DFT results

Formula & Space group & System & Functional & Remark & Energy of substitution [eV] \\
\hline
SrY2S3 & P-3m1 & P substituting for S (next to 6 Y), 1 in 12 & DFT (PBEsol) & - & 0.56 \\
BaBi$_{2}$O$_{6}$ & Fddd & W incorporated on the Bi sublattice, substitution level 1/8 & hybrid DFT (HSE06) & doubtful: it includes the strain energy of another functional's geometry & -5.07 \\
Fr2PdSe2 & Immm & As substituting for Se, 1 in 14 & r²SCAN+D3(BJ)-ATM & doubtful: it includes the strain energy of another functional's geometry & 1.56 \\
Y$_{2}$ScInN$_{4}$ & C2/m & Sn incorporated on the In sublattice, substitution level 1/4 & hybrid DFT (HSE06) & - & 1.22 \\
Sn$_{5}$Ge$_{7}$ & P3m1 & Bi incorporated on the Ge sublattice (site 1 of 7), substitution level 1/21 & DFT (PBEsol) & - & 0.38 \\
Sc$_{3}$IrGa$_{3}$ & C2/m & Sn incorporated on the Ga sublattice (next to 1 Ga and 3 Ir), substitution level 1/18 & hybrid DFT (HSE06) & - & 0.31 \\
WMo$_{3}$SSe$_{7}$ & P3m1 & Bi incorporated on the Mo sublattice (site 1 of 3), substitution level 1/12 & N12 & doubtful: it includes the strain energy of another functional's geometry & 5.82 \\
InAsS$_{3}$ & Pnma & Si incorporated on the As sublattice, substitution level 1/8 & DFT (LDA) & doubtful: it includes the strain energy of another functional's geometry & -0.15 \\
MnCo$_{2}$CuN & P2/m & Zn incorporated on the Cu sublattice, substitution level 1/6 & hybrid DFT (HSE06) & doubtful & -0.03 \\
CoPdGe$_{4}$ & R-3m & Ga incorporated on the Co sublattice, substitution level 1/4 & hybrid DFT (HSE06) & - & 1.23 \\
MnPt2Se6 & - & P substituting for Se (next to 1 Mn and 2 Pt) in a sheet, 1 in 18 & hybrid DFT (HSE06) & - & 1.17 \\
Ru$_{2}$RhCo$_{3}$Al$_{6}$ & P1 & Mn incorporated on the Co sublattice (site 1 of 3), substitution level 1/9 & DFT (PBEsol) & - & 0.77 \\